compound & symmetry & theory & calculated energy band gap [eV] \\
\hline
titanium gallium carbide (Ti$_{6}$Ga$_{2}$C) & Fm$\bar{3}$m, no. 225 & DFT-r2SCAN & 0.00 \\
TlMoOI$_{4}$ & C2, no. 5 & r2SCAN+U+rVV10 & 0.72 \\
rubidium copper magnesium chloride (Rb$_{2}$CuMgCl$_{5}$) & Cmc2$_{1}$, no. 36 & DFT-HSE06 & 3.88 \\
cesium rubidium silver chloride (CsRbAgCl$_{4}$) & Cmcm, no. 63 & DFT-HSE06 & 0.00 \\
K$_{2}$Cd$_{2}$TeO$_{6}$ & C2/m, no. 12 & DFT-HSE06 & 3.36 \\
lithium scandium protactinium sulfide (Li$_{4}$Sc$_{3}$PaS$_{8}$) & R$\bar{3}$m, no. 166 & DFT-r2SCAN & 0.00 \\
cesium rubidium gold hydride (CsRbAuH$_{3}$) & P6$_{3}$/mmc, no. 194 & DFT-HSE06 & 2.98 \\
C$_{20}$H$_{32}$Ag$_{2}$N$_{6}$O$_{6}$P$_{2}$ & P$\bar{1}$, no. 2 & DFT-HSE06 & 3.58 \\